{"compound": "GdLiTe2", "space_group": "#166", "method": "r²SCAN+rVV10", "modulus of the gadolinium nuclear quadrupole coupling e²Qq/h [MHz]": 11.7, "highest pure quadrupole resonance frequency of gadolinium [MHz]": 5.89, "EFG Vzz (Te) [×10²¹ V/m²]": -0.31, "(Vxx − Vyy)/Vzz at the Te site": 0.06}
{"compound": "PaRbCsO4", "space_group": "#107", "method": "DFT-r2SCAN", "modulus of the rubidium nuclear quadrupole coupling e²Qq/h [MHz]": 1.20, "highest pure quadrupole resonance frequency of rubidium [MHz]": 0.601}
{"compound": "Zn3Cu2Sr2", "space_group": "#12", "method": "DFT-r2SCAN", "modulus of the copper nuclear quadrupole coupling e²Qq/h [MHz]": 26.5, "highest pure quadrupole resonance frequency of copper [MHz]": 13.4}
{"compound": "In3Pd3Mg2", "space_group": "#193", "method": "DFT-r2SCAN", "modulus of the palladium nuclear quadrupole coupling e²Qq/h [MHz]": 83.8, "highest pure quadrupole resonance frequency of palladium [MHz]": 22.6, "EFG Vzz (In) [×10²¹ V/m²]": 13.6, "(Vxx − Vyy)/Vzz at the In site": 0.81, "modulus of the indium nuclear quadrupole coupling e²Qq/h [MHz]": 254, "highest pure quadrupole resonance frequency of indium [MHz]": 40.1}
{"compound": "CeNaK2Cl6", "space_group": "#14", "method": "r²SCAN+U", "modulus of the sodium nuclear quadrupole coupling e²Qq/h [MHz]": 0.278, "highest pure quadrupole resonance frequency of sodium [MHz]": 0.150}
{"compound": "Na2ZnB6O11", "space_group": "C2/c", "method": "DFT-r2SCAN", "modulus of the zinc nuclear quadrupole coupling e²Qq/h [MHz]": 52.1, "highest pure quadrupole resonance frequency of zinc [MHz]": 15.5}
{"compound": "nitronium hexafluoroantimonate ((NO2)SbF6)", "space_group": "#65", "method": "r²SCAN+rVV10", "modulus of the nitrogen nuclear quadrupole coupling e²Qq/h [MHz]": 0.191, "highest pure quadrupole resonance frequency of nitrogen [MHz]": 0.182, "EFG Vzz (O) [×10²¹ V/m²]": 12.9, "(Vxx − Vyy)/Vzz at the O site": 0.02, "modulus of the oxygen nuclear quadrupole coupling e²Qq/h [MHz]": 7.98, "highest pure quadrupole resonance frequency of oxygen [MHz]": 2.39}
{"compound": "Mg2HfSn", "space_group": "P4/mmm", "method": "DFT-r2SCAN", "modulus of the hafnium nuclear quadrupole coupling e²Qq/h [MHz]": 337, "highest pure quadrupole resonance frequency of hafnium [MHz]": 72.3, "EFG Vzz (Sn) [×10²¹ V/m²]": 14.0, "(Vxx − Vyy)/Vzz at the Sn site": 0.00}
{"compound": "Pd4CaSi3", "space_group": "#123", "method": "DFT-r2SCAN", "modulus of the palladium nuclear quadrupole coupling e²Qq/h [MHz]": 13.3, "highest pure quadrupole resonance frequency of palladium [MHz]": 3.89}
{"compound": "NiCo2Zr", "space_group": "#63", "method": "DFT-r2SCAN", "modulus of the cobalt nuclear quadrupole coupling e²Qq/h [MHz]": 12.6, "highest pure quadrupole resonance frequency of cobalt [MHz]": 2.49, "EFG Vzz (Ni) [×10²¹ V/m²]": 5.66, "(Vxx − Vyy)/Vzz at the Ni site": 0.58, "modulus of the nickel nuclear quadrupole coupling e²Qq/h [MHz]": 22.2, "highest pure quadrupole resonance frequency of nickel [MHz]": 11.7}
{"compound": "MnCoMgO4", "space_group": "#10", "method": "r²SCAN+U", "modulus of the cobalt nuclear quadrupole coupling e²Qq/h [MHz]": 104, "highest pure quadrupole resonance frequency of cobalt [MHz]": 21.7, "EFG Vzz (Mn) [×10²¹ V/m²]": 2.21, "(Vxx − Vyy)/Vzz at the Mn site": 0.73, "modulus of the manganese nuclear quadrupole coupling e²Qq/h [MHz]": 17.6, "highest pure quadrupole resonance frequency of manganese [MHz]": 4.87}
{"compound": "ZrGeSe3S", "space_group": "Cmc21", "method": "r²SCAN+rVV10", "modulus of the germanium nuclear quadrupole coupling e²Qq/h [MHz]": 63.3, "highest pure quadrupole resonance frequency of germanium [MHz]": 10.5, "EFG Vzz (S) [×10²¹ V/m²]": 19.9, "(Vxx − Vyy)/Vzz at the S site": 0.11, "modulus of the sulfur nuclear quadrupole coupling e²Qq/h [MHz]": 33.4, "highest pure quadrupole resonance frequency of sulfur [MHz]": 16.7}
{"compound": "Ba2CaGa3Sn4", "space_group": "P-4m2", "method": "DFT-r2SCAN", "modulus of the calcium nuclear quadrupole coupling e²Qq/h [MHz]": 1.70, "highest pure quadrupole resonance frequency of calcium [MHz]": 0.364}
{"compound": "Ru2MgBaO8", "space_group": "#147", "method": "DFT-r2SCAN", "modulus of the magnesium nuclear quadrupole coupling e²Qq/h [MHz]": 2.40, "highest pure quadrupole resonance frequency of magnesium [MHz]": 0.721, "EFG Vzz (Ru) [×10²¹ V/m²]": 3.45, "(Vxx − Vyy)/Vzz at the Ru site": 0.00, "modulus of the ruthenium nuclear quadrupole coupling e²Qq/h [MHz]": 38.4, "highest pure quadrupole resonance frequency of ruthenium [MHz]": 11.5}
{"compound": "In2MgGe", "space_group": "#123", "method": "DFT-r2SCAN", "modulus of the indium nuclear quadrupole coupling e²Qq/h [MHz]": 61.4, "highest pure quadrupole resonance frequency of indium [MHz]": 10.2, "EFG Vzz (Ge) [×10²¹ V/m²]": 6.70, "(Vxx − Vyy)/Vzz at the Ge site": 0.00, "modulus of the germanium nuclear quadrupole coupling e²Qq/h [MHz]": 31.7, "highest pure quadrupole resonance frequency of germanium [MHz]": 5.29}
{"compound": "Ti2CeSrO6", "space_group": "#121", "method": "r²SCAN+U", "modulus of the titanium nuclear quadrupole coupling e²Qq/h [MHz]": 3.95, "highest pure quadrupole resonance frequency of titanium [MHz]": 0.847}
{"compound": "BaCsP3", "space_group": "#12", "method": "r²SCAN+rVV10", "modulus of the barium nuclear quadrupole coupling e²Qq/h [MHz]": 42.4, "highest pure quadrupole resonance frequency of barium [MHz]": 21.3}
{"compound": "PuCuKS3", "space_group": "#63", "method": "DFT-r2SCAN", "modulus of the copper nuclear quadrupole coupling e²Qq/h [MHz]": 3.78, "highest pure quadrupole resonance frequency of copper [MHz]": 2.03}
{"compound": "In2CoMg", "space_group": "#63", "method": "DFT-r2SCAN", "modulus of the cobalt nuclear quadrupole coupling e²Qq/h [MHz]": 28.5, "highest pure quadrupole resonance frequency of cobalt [MHz]": 5.78, "EFG Vzz (In) [×10²¹ V/m²]": -9.84, "(Vxx − Vyy)/Vzz at the In site": 0.74, "modulus of the indium nuclear quadrupole coupling e²Qq/h [MHz]": 184, "highest pure quadrupole resonance frequency of indium [MHz]": 29.2}
{"compound": "BaCaNi3", "space_group": "P3m1", "method": "r²SCAN+rVV10", "modulus of the calcium nuclear quadrupole coupling e²Qq/h [MHz]": 1.53, "highest pure quadrupole resonance frequency of calcium [MHz]": 0.329}
{"compound": "Sn2InZnBa", "space_group": "#119", "method": "DFT-r2SCAN", "modulus of the zinc nuclear quadrupole coupling e²Qq/h [MHz]": 2.68, "highest pure quadrupole resonance frequency of zinc [MHz]": 0.803, "EFG Vzz (In) [×10²¹ V/m²]": -7.39, "(Vxx − Vyy)/Vzz at the In site": 0.00, "modulus of the indium nuclear quadrupole coupling e²Qq/h [MHz]": 138, "highest pure quadrupole resonance frequency of indium [MHz]": 23.0}
{"compound": "Pd5ZrAs", "space_group": "#123", "method": "DFT-r2SCAN", "modulus of the arsenic nuclear quadrupole coupling e²Qq/h [MHz]": 54.8, "highest pure quadrupole resonance frequency of arsenic [MHz]": 27.4}
{"compound": "Ag2SrGeSe2S2", "space_group": "#5", "method": "DFT-r2SCAN", "modulus of the germanium nuclear quadrupole coupling e²Qq/h [MHz]": 9.20, "highest pure quadrupole resonance frequency of germanium [MHz]": 1.53, "EFG Vzz (Se) [×10²¹ V/m²]": 28.4, "(Vxx − Vyy)/Vzz at the Se site": 0.57, "EFG Vzz (S) [×10²¹ V/m²]": 12.7, "(Vxx − Vyy)/Vzz at the S site": 0.55}
{"compound": "InZn2CsCl6", "space_group": "#15", "method": "r²SCAN+rVV10", "modulus of the zinc nuclear quadrupole coupling e²Qq/h [MHz]": 11.4, "highest pure quadrupole resonance frequency of zinc [MHz]": 3.06, "EFG Vzz (In) [×10²¹ V/m²]": 3.17, "(Vxx − Vyy)/Vzz at the In site": 0.08, "modulus of the indium nuclear quadrupole coupling e²Qq/h [MHz]": 59.1, "highest pure quadrupole resonance frequency of indium [MHz]": 9.84}